First-principles data

Task: estimate the HSEsol result for a monoclinic ordered Cd0.6Hg0.4Se0.4Te0.6(010) slab in Cm, No. 8 (film thickness 4.5 Å).
Answer: CBM depth below vacuum 3.58 eV